At the DFT-r2SCAN level, VOs (Pm-3m) shows an a of 3.002 Å.

At the DFT-r2SCAN level, substitutional Pb on the Al site (Pb_Al) in L12 titanium trialuminide (#221) (site fraction 1/24) shows an a of 3.987 Å, a doped-site bond distance d_avg, averaged over the 12 nearest neighbours of 2.903 Å and a change in cell volume per atom of 2.343 %.